Compound  Space group  Case  Method  Remark  Result
HfO2 film on the Si(001) substrate  -  O atom (bonded to 2 Si at 1.62 to 1.70 Å with an angle of 133°; 1.6 Å from the defect's centre; 0.1 Å into the Si from the interface) at a Si dangling bond (backed by two Si and one O) (charge +1; 0.9 Å into the Si from the interface) in a stack  PBEsol ΔSCF on HSE06 geometries  atoms' shifts narrowly missed their lab check; one small model of the interface; includes this model's interface dipole  core-level O 1s binding-energy shift (relative to the mean line inside the amorphous HfO2 without the defect) 1.28 eV; initial-state part of the O 1s shift (relative to the mean line inside the amorphous HfO2 without the defect) 1.60 eV; final-state (screening) part of the O 1s shift (relative to the mean line inside the amorphous HfO2 without the defect) -0.32 eV
ceria (CeO2)  -  substitutional scandium on the cerium site (Sc_Ce), charge -1, atom: O with 1 Sc at 2.33 Å and 3 Ce at 2.33 Å, 2.3 Å from the defect  PBEsol ΔSCF on r2SCAN geometries  such values missed their lab check  core-level O 1s binding-energy shift (relative to the perfect crystal) -0.27 eV
hexagonal La2O3  #164  hafnium–oxygen complex (Hf_La–O_i), charge -1, atom: O with 1 Hf at 2.03 Å and 3 La at 2.49 to 2.58 Å, 2.0 Å from the defect  PBEsol ΔSCF on r2SCAN geometries  such values missed their lab check  core-level O 1s binding-energy shift (relative to the same site in the perfect crystal) 0.36 eV; core-level O 1s binding-energy shift (relative to the mean over O's sites in the perfect crystal) 0.48 eV
amorphous In-Zn-O with In:Zn = 5:1  -  O atom (neighbours In at 2.09 Å (which has 5 O), In at 2.12 Å (6 O), In at 2.20 Å (5 O), In at 2.39 Å (5 O); 2.7 Å from the defect) at interstitial H (charge -1; as H on metal; nearest metals In at 1.8 Å, In at 2.3 Å, In at 2.4 Å, In at 3.6 Å and In at 3.7 Å)  LAK ΔSCF on r2SCAN geometries  not checked against measurements; a learned potential made the glass; usually not the lowest form at this charge; includes a lasting rearrangement of the glass; without the cell's charged background, about 0.2 eV higher per unit of positive charge  core-level O 1s binding-energy shift (relative to its element's mean in the defect-free film) 0.38 eV